{"formula": "cubic CaCu2In", "sg": "Fm-3m", "xc": "r2SCAN", "net moment [μB/atom]": 0.00}
{"formula": "tetragonal ordered Mg0.2Zn0.8Ag", "sg": "P4/mmm", "xc": "r2SCAN", "theoretical band gap [eV]": 0.00}